InTi₂N (space group #160) / DFT-r2SCAN / basal-plane ρ_e-ph at room temperature: 26.91 micro-ohm cm / c-axis ρ_e-ph at room temperature: 73.73 micro-ohm cm / electron-phonon coupling parameter: 0.420 / mean free path l_e of conduction electrons at room temperature: 5.461 nm
InZnPtBa (space group #160) / DFT-r2SCAN / basal-plane ρ_e-ph at room temperature: 18.00 micro-ohm cm / c-axis ρ_e-ph at room temperature: 73.04 micro-ohm cm / electron-phonon coupling parameter: 0.291 / mean free path l_e of conduction electrons at room temperature: 12.10 nm
ZnCu₂Au (space group #139) / DFT-r2SCAN / basal-plane ρ_e-ph at room temperature: 4.047 micro-ohm cm / c-axis ρ_e-ph at room temperature: 4.223 micro-ohm cm / electron-phonon coupling parameter: 0.270 / mean free path l_e of conduction electrons at room temperature: 19.49 nm
InLi₂Pt (space group #123), using the PtAu₂In cell parameters / DFT-PBEsol / basal-plane ρ_e-ph at room temperature: 12.65 micro-ohm cm / c-axis ρ_e-ph at room temperature: 21.55 micro-ohm cm / electron-phonon coupling parameter: 0.522 / mean free path l_e of conduction electrons at room temperature: 7.781 nm
BaPtCu (space group P-6m2) / DFT-r2SCAN / basal-plane ρ_e-ph at room temperature: 9.164 micro-ohm cm / c-axis ρ_e-ph at room temperature: 32.87 micro-ohm cm / electron-phonon coupling parameter: 0.161 / mean free path l_e of conduction electrons at room temperature: 16.82 nm
TiNbN (space group #157), using the NbVN cell parameters / DFT-r2SCAN (remark: doubtful) / basal-plane ρ_e-ph at room temperature: 56.33 micro-ohm cm / c-axis ρ_e-ph at room temperature: 46.78 micro-ohm cm / electron-phonon coupling parameter: 0.253 / mean free path l_e of conduction electrons at room temperature: 6.430 nm
Ru₃Ta (space group #139) / DFT-PBEsol / basal-plane ρ_e-ph at room temperature: 17.01 micro-ohm cm / c-axis ρ_e-ph at room temperature: 15.42 micro-ohm cm / electron-phonon coupling parameter: 0.687 / mean free path l_e of conduction electrons at room temperature: 4.120 nm
AlNbTa (space group #107) / DFT-r2SCAN / basal-plane ρ_e-ph at room temperature: 58.70 micro-ohm cm / c-axis ρ_e-ph at room temperature: 66.00 micro-ohm cm / electron-phonon coupling parameter: 0.788 / mean free path l_e of conduction electrons at room temperature: 1.933 nm
AlAu₂Sr (space group #166) / DFT-r2SCAN / basal-plane ρ_e-ph at room temperature: 8.255 micro-ohm cm / c-axis ρ_e-ph at room temperature: 72.45 micro-ohm cm / electron-phonon coupling parameter: 0.389 / mean free path l_e of conduction electrons at room temperature: 11.29 nm
Y3GaN (space group Pm-3m), +0.8% uniaxial strain along [001] / DFT-PBEsol / basal-plane ρ_e-ph at room temperature: 25.52 micro-ohm cm / c-axis ρ_e-ph at room temperature: 25.59 micro-ohm cm / electron-phonon coupling parameter: 0.229 / mean free path l_e of conduction electrons at room temperature: 9.227 nm
AlCa₂Sr (space group #99) / DFT-r2SCAN / basal-plane ρ_e-ph at room temperature: 36.66 micro-ohm cm / c-axis ρ_e-ph at room temperature: 29.57 micro-ohm cm / electron-phonon coupling parameter: 0.369 / mean free path l_e of conduction electrons at room temperature: 6.932 nm
AgCu2InS4 (space group I-42m), on the lattice of AgCu2GaS4 / DFT-PBEsol / basal-plane ρ_e-ph at room temperature: 49.21 micro-ohm cm / c-axis ρ_e-ph at room temperature: 40.39 micro-ohm cm / electron-phonon coupling parameter: 0.527 / mean free path l_e of conduction electrons at room temperature: 3.962 nm
NbHf₂CN (space group #160) / DFT-r2SCAN / basal-plane ρ_e-ph at room temperature: 46.12 micro-ohm cm / c-axis ρ_e-ph at room temperature: 29.52 micro-ohm cm / electron-phonon coupling parameter: 0.298 / mean free path l_e of conduction electrons at room temperature: 7.752 nm
Zr₆N₂O (space group #162) / DFT-r2SCAN / basal-plane ρ_e-ph at room temperature: 93.64 micro-ohm cm / c-axis ρ_e-ph at room temperature: 52.98 micro-ohm cm / electron-phonon coupling parameter: 0.710 / mean free path l_e of conduction electrons at room temperature: 2.458 nm
Al₄Ni₅Sc (space group #123) / DFT-r2SCAN / basal-plane ρ_e-ph at room temperature: 8.650 micro-ohm cm / c-axis ρ_e-ph at room temperature: 13.79 micro-ohm cm / electron-phonon coupling parameter: 0.315 / mean free path l_e of conduction electrons at room temperature: 11.79 nm
CuAgCa (space group #129), using the CaMgCu cell parameters / DFT-PBEsol / basal-plane ρ_e-ph at room temperature: 7.490 micro-ohm cm / c-axis ρ_e-ph at room temperature: 20.61 micro-ohm cm / electron-phonon coupling parameter: 0.161 / mean free path l_e of conduction electrons at room temperature: 20.26 nm
CaYSe2 (space group P4/mmm) / DFT-r2SCAN / basal-plane ρ_e-ph at room temperature: 26.58 micro-ohm cm / c-axis ρ_e-ph at room temperature: 19.97 micro-ohm cm / electron-phonon coupling parameter: 0.373 / mean free path l_e of conduction electrons at room temperature: 8.603 nm
ZnGaCu (space group #129) / DFT-r2SCAN / basal-plane ρ_e-ph at room temperature: 5.984 micro-ohm cm / c-axis ρ_e-ph at room temperature: 7.745 micro-ohm cm / electron-phonon coupling parameter: 0.471 / mean free path l_e of conduction electrons at room temperature: 12.74 nm
CdTi₃ (space group #194) / DFT-r2SCAN (remark: doubtful) / basal-plane ρ_e-ph at room temperature: 127.2 micro-ohm cm / c-axis ρ_e-ph at room temperature: 111.2 micro-ohm cm / electron-phonon coupling parameter: 0.779 / mean free path l_e of conduction electrons at room temperature: 1.161 nm
Zr₃Lu (space group #187) / DFT-r2SCAN / basal-plane ρ_e-ph at room temperature: 67.05 micro-ohm cm / c-axis ρ_e-ph at room temperature: 131.1 micro-ohm cm / electron-phonon coupling parameter: 0.492 / mean free path l_e of conduction electrons at room temperature: 2.940 nm
Sn₂WNb₅ (space group #115) / DFT-PBEsol (remark: doubtful) / basal-plane ρ_e-ph at room temperature: 149.4 micro-ohm cm / c-axis ρ_e-ph at room temperature: 184.8 micro-ohm cm / electron-phonon coupling parameter: 1.133 / mean free path l_e of conduction electrons at room temperature: 1.119 nm
AlMg₂ (space group #194) / DFT-r2SCAN / basal-plane ρ_e-ph at room temperature: 8.056 micro-ohm cm / c-axis ρ_e-ph at room temperature: 5.707 micro-ohm cm / electron-phonon coupling parameter: 0.479 / mean free path l_e of conduction electrons at room temperature: 12.84 nm
SrSi₂ (space group #186), using the BaSi₂ cell parameters / DFT-r2SCAN (remark: doubtful) / basal-plane ρ_e-ph at room temperature: 57.14 micro-ohm cm / c-axis ρ_e-ph at room temperature: 34.56 micro-ohm cm / electron-phonon coupling parameter: 0.131 / mean free path l_e of conduction electrons at room temperature: 23.46 nm
AlWNb₂C₂ (space group #186) / DFT-r2SCAN / basal-plane ρ_e-ph at room temperature: 52.70 micro-ohm cm / c-axis ρ_e-ph at room temperature: 142.0 micro-ohm cm / electron-phonon coupling parameter: 0.713 / mean free path l_e of conduction electrons at room temperature: 2.648 nm